{"compound": "H4MnO2Cl2", "space_group": "C2/m", "method": "PBE", "average distance from the Mn site to its 2 nearest neighbors [Å]": 2.136}
{"compound": "SC16 GaAs", "method": "PBEsol+D3(BJ)", "enthalpy of formation [eV atom⁻¹]": -0.18, "experiment": "GaAs (cubic, F-43m): formation enthalpy -72 kJ/mol"}